Simulation summary

Within r²SCAN+rVV10, the Na-Ba-Sr-Pt compound NaBaSrPt (P3m1, trigonal) is found to have a volume per atom of 42.0 Å3/atom.

Within r²SCAN+rVV10, ilmenite-type CuO3V (R-3, rhombohedral) is found to have a formation energy from the elements of -1.97 eV per atom.

ordered Cd0.2Zn0.8Cl2 (C2/m, monoclinic) was studied in r²SCAN+rVV10, where its magnetic moment per atom equals 0.00 μB/atom.

20 um 3C-BP with 3E15/cm3 doping was studied in Quantum ESPRESSO (PBE) (remark: an upper limit), where its log₁₀ of the tunnelling current density Jt at the breakdown voltage equals -20 A/cm².

BCdO5Sb (C2/c, monoclinic) was studied in r2SCAN meta-GGA, where its calculated band gap equals 2.84 eV.

The (010) surface plane of ThSi (thorium silicide) (Pnma, orthorhombic) was studied in GGA-PBE, where its workfunction equals 2.97 eV.

Within r2SCAN meta-GGA, NaYTiO4 (Pbcm) is found to have a volume per atom of 12.4 Å3/atom.

Within RPBE, Zr3Sn2C2 (P-3m1) (compare: mixture) is found to have a GGA-RPBE atomic volume of 18.35 Å3/atom and a formation energy computed using the RPBE functional of -0.655 eV per atom.

Within our DFT code (r²SCAN), Si:B ([B] = 10^20.63 cm⁻³) grown at 900 °C is found to have a log10 of the hole concentration in cm⁻³ of 20.63, a solid solubility as log10(atoms/cm³) of 19.62 and a chemical potential excess over saturation of 0.490 eV.

BaCdOS (P63mc) was studied in r2SCAN meta-GGA, where its density ρ equals 5.17 g/cm³, its decomposition energy (negative if stable) equals -45 meV per atom and its E_coh equals 4.12 eV per atom.

Within r2SCAN meta-GGA, Mg3V2O8 (R-3m) is found to have a magnetic moment per atom of 0.00 μB/atom.

Within the study of a defect in HSE06 (on r²SCAN+rVV10's structures), a bromine dopant on a selenium site in BaZnTiSe4 (barium zinc titanium selenide) (P4/nbm, tetragonal) is found to have a min(ET − EV, EC − ET) for the deepest defect level in HSE06 of 1.22 eV and a HSE06 donor transition level of the dopant below the conduction-band minimum of 1.22 eV.

the (111) facet of Pd at T = 150 °C was studied in RPBE, where its d-band center εd equals -1.72 eV and its energy of the most favorable exchange with the second layer equals 0.00 eV.

The (10-13) surface plane of CaAlSi (calcium aluminum silicide) (P63/mmc, hexagonal) was studied in r2SCAN meta-GGA, where its surface energy γ equals 0.88 J/m^2.

Within r²SCAN+rVV10, the (105) surface plane of PbBr (lead bromide) (I4/mmm, tetragonal) is found to have a surface energy γ of 0.16 J/m^2.

the C impurity in Ga30In6N36 was studied in HSE06 level and multiphonon plus radiative capture, with detailed balance, where its temperature of the DLTS peak equals 518 K.

Within r2SCAN meta-GGA, pyrochlore Ca2O7Ta2 is found to have a calculated band gap of 2.77 eV.

Within r2SCAN meta-GGA, CHf2N (P4/mmm, tetragonal) is found to have a volume per atom of 12.0 Å3/atom.

Within GGA-PBEsol, Cd knocked out of InAs at −2.5% strain is found to have a relaxation volume of the defect pair of -21.3 Å³.

H|Si3Ge1|H at +1% strain with 12×10¹² holes per cm² was studied in VASP (PBE, rigid bands), where its Stark-effect gap shift ΔEg equals -135 meV and its CET equals 1.83 nm.

Within optB86b-vdW, PtTe2 (P-3m1) is found to have a density ρ of 9.96 g/cm³, a decomposition energy (negative if stable) of -73 meV per atom and a DOS at EF of 0.46 per eV per atom. In experiments on it, the density is 9.8 g/cm³ (CdI2 type, single crystal, slightly Pt-deficient, trace S, hydrostatic weighing).

Rh/Ru(0001) at +1.5% strain, 140 °C, 100 Pa was studied in RPBE, where its energy of the most favorable exchange with the second layer equals 0.45 eV, its activation energy of the reaction between O and H atoms equals 1.18 eV and its Ea(OH + H) equals 0.85 eV.

KCu5S3 (potassium copper sulfide) (Aem2, orthorhombic) was studied in r2SCAN meta-GGA, where its volume per atom equals 16.2 Å3/atom.

BO3Tm (C2/c, monoclinic) was studied in r2SCAN meta-GGA, where its formation energy from the elements equals -3.43 eV per atom.

Within our DFT code (PBE, 216 sites) and PyCCE, VV⁰ in 3C-SiC with back Sn, 3.25% ¹³C and 0.5% ²⁹Si is found to have a ¹³C Fermi contact term at C1 of 78.3 MHz, a number of nuclear memories per center of 0.473 and an inhomogeneous dephasing time T2* of 1.28 µs.

Cl|Si1Ge2Si1|F at +2% strain with 25×10¹² electrons per cm² was studied in Quantum ESPRESSO (PBE, charged gate), where its Stark-effect gap shift ΔEg equals -13 meV, its gate bias voltage equals 1.59 V and its CET equals 1.63 nm.

Within rev-vdW-DF2, GeO12Sr4Ti3 (Im-3m, cubic) is found to have a volume per atom of 11.8 Å3/atom.

RbAl(HPO3)2 (P-3m1) was studied in r2SCAN meta-GGA, where its stabilisation energy of the self-trapped hole relative to the delocalised hole equals 0.39 eV and its hole polaron level above the VBM equals 1.56 eV.

TlAgI2 (I4/mcm) was studied in r²SCAN+rVV10, where its density ρ equals 7.14 g/cm³, its decomposition energy (negative if stable) equals -2 meV per atom and its E_coh equals 2.62 eV per atom.

Tl2AgTaTe4 (thallium silver tantalum telluride) (I-42m, tetragonal) was studied in r²SCAN+rVV10, where its formation energy from the elements equals -0.30 eV per atom.

LuAcSi (lutetium actinium silicide) (I4/mmm, tetragonal) was studied in r²SCAN+rVV10, where its density ρ equals 8.26 g/cm³, its decomposition energy (negative if stable) equals 22 meV per atom, its E_coh equals 5.02 eV per atom and its DOS at EF equals 0.55 per eV per atom.

The (310) surface plane of Sc-Ag compound ScAg4 (I4/m, tetragonal) was studied in r²SCAN+rVV10, where its workfunction equals 4.14 eV.